## WMoO6 in P4mm, at 4.5 GPa
PBE results
remark: doubtful
lowest ω_opt(Γ) (< 0 if imaginary): -259.1 cm-1

## rhombohedral germanium selenide, under biaxial strain of +2% in the (0001) plane, other dimensions fixed
PET-MAD-S 1.6 (machine-learned potential) results
remark: doubtful: it relaxed to a cell whose proportions differ from the given one's by over 8%
lowest ω_opt(Γ) (< 0 if imaginary): 118.5 cm-1

## YSc2Al3N6 in C2/m, +2% biaxial strain in the (001) plane, other dimensions held
PBEsol results
lowest ω_opt(Γ) (< 0 if imaginary): -159.0 cm-1
direction-averaged optical dielectric constant: 8.110
polarization-averaged long-wavelength refractive index: 2.848

## tetragonal CuNaS in #129, (001) plane strained biaxially by +2%
PBEsol results
lowest ω_opt(Γ) (< 0 if imaginary): 75.60 cm-1